Simulation summary

At the DFT-r2SCAN level, Sc3NiRh2 (P4/mmm) shows a states at the Fermi level per eV per atom of its element (Sc 3d) of 0.33, a states at the Fermi level per eV per atom of its element (Ni 3d) of 0.52 and a states at the Fermi level per eV per atom of its element (Rh 4d) of 0.29.

According to DFT-r2SCAN, Ti5Si (P-62m) has a states at the Fermi level per eV per atom of its element (Ti 3d) of 1.09 and a states at the Fermi level per eV per atom of its element (Si 3p) of 0.24.